First-principles data

Task: estimate the r2SCAN result for HfThN2Te in P21/m.
Answer: electron density of states mass 1.7 m_e, effective density of conduction states at 300 K 5.4e+19 per cm³, distance to the next conduction band 0.00 eV, hole mass 0.65 m_e, hole density of states mass 1.3 m_e and effective density of valence states at 300 K 3.7e+19 per cm³

Task: estimate the r2SCAN result for Mo2MnS4 in C2/m.
Answer: mean Bader basin volume (Mn) 10.9 Å³, mean Bader basin volume (Mo) 12.9 Å³ and mean Bader basin volume (S) 20.8 Å³

Task: estimate the r2SCAN result for Ga2Mo2Ti in P4/mbm.
Answer: interband ε2 (0.5 eV) 41, interband ε2 (0.75 eV) 34, interband ε2 (1 eV) 25, interband ε2 (1.25 eV) 24, interband ε2 (1.5 eV) 26 and interband ε2 (2 eV) 23

Task: estimate the r2SCAN result for double perovskite TmSr2SbO6.
Answer: volume 14 Å³ per atom

Task: estimate the r2SCAN result for PaNiBa2O6 in Fm-3m.
Answer: mean spins with what they induce (Ni) 0.99 μB

Q: What does r²SCAN+U+rVV10 shifted to the HSE06 gap give for NiSiF6·6H2O in R-3?
A: The refractive index at 589 nm (across c) is 1.43 and the refractive index at 589 nm (along c) is 1.44.
In the lab, NiSiF6·6H2O (R-3) shows a refractive index of 1.395 (single crystal, at 486 nm, in the basal plane) and a refractive index of 1.4105 (single crystal, at 486 nm, along c).

Q: What does r²SCAN+rVV10 give for C14H8O2 in P21/c?
A: The electron effective mass is 7.20 electron masses.

Task: estimate the r2SCAN result for Zr6SiAs2 in P-62m.
Answer: field gradient Vzz (Si) -2.58 ×10²¹ V/m², field gradient's asymmetry (Si) 0.00, field gradient Vzz (As) 2.52 ×10²¹ V/m², field gradient's asymmetry (As) 0.00, quadrupole coupling size (As) 18.9 MHz and highest NQR line (As) 9.46 MHz